HSE predicts that orthorhombic ZnSb (Pbca) has a calculated energy band gap of 0.55 eV. In experiments on it, the band gap is 0.56 eV (orthorhombic, 0 K).

r²SCAN predicts that tetragonal HfPtAu (P4/nmm, tetragonal) has an E_form of -0.98 eV/atom.

r²SCAN predicts that rhombohedral Y4Cu2ZnAl (R-3m, rhombohedral) (remark: metallic, and in good metals electrons carry most of the heat) has a bulk/shear modulus ratio of 2.06, a longitudinal acoustic velocity of 4.59 km s⁻¹, a transverse sound velocity of 2.49 km s⁻¹, an average sound velocity of 2.78 km s⁻¹, a Debye temp. of 295 K and an amorphous limit of the lattice thermal conductivity of 0.68 W/mK.

r²SCAN gives Fe5Zn2Al (I4/mmm) an unscreened Drude plasma energy of 4.71 eV, a lowest volume plasmon energy Ep of 17.14 eV, a quasi-static Q_LSPR (−ε1/ε2) at 633 nm of 0.34, a solar absorptance of an opaque sample of 35 %, a luminous transmittance T_lum for a 10 nm thin film of 25 % and a hyperbolic bandwidth of 0.00 eV.

r²SCAN gives NdZnPO (R-3m) an average partial charge on neodymium by Bader partitioning of 2.06 e, an average partial charge on zinc by Bader partitioning of 0.66 e, an average partial charge on phosphorus by Bader partitioning of -1.31 e and an average partial charge on oxygen by Bader partitioning of -1.41 e.

r²SCAN gives orthorhombic Mg3TiAu4 (Pmmm, orthorhombic) a max. atomic-sphere spin moment ms of 0.81 Bohr magnetons.

r²SCAN predicts that orthorhombic ScMg2Au (Cmcm, orthorhombic) has a Sc 3d orbital occupancy per atom of 2.0, an occupied Sc 3d band center relative to the Fermi level of -1.46 eV, an Au 5d orbital occupancy per atom of 9.7 and an occupied Au 5d band center relative to the Fermi level of -5.38 eV.

r²SCAN predicts that tetragonal Ba2PdAl4Si3 (P-4m2, tetragonal) has a reflectance at a wavelength of 450 nm of 54 %, a reflectance at a wavelength of 550 nm of 48 %, a reflectance at a wavelength of 633 nm of 49 % and a reflectance at a wavelength of 650 nm of 49 %.

r²SCAN gives hexagonal Ba2Ca3InAl5 (P-6m2, hexagonal) a ρ × λ (worst axis) of 31.5 ×10⁻¹⁶ Ω m².

r²SCAN predicts that monoclinic Sc2Pd2Al (C2/c, monoclinic) has a hyperbolic bandwidth of 0.00 eV and a ⟨ε2^inter⟩ (800–2500 nm) of 45.

r²SCAN gives Ba2Au7In (P-4m2) a ⟨ε2^inter⟩ (800–2500 nm) of 34.

r2SCAN+rVV10 gives cubic Cs2CuSbBr6 (Fm-3m, cubic) a nearest-neighbour Cu–Br distance of 2.62 Å, a nearest-neighbour Sb–Br distance of 2.81 Å and a nearest-neighbour Cs–Br distance of 3.84 Å.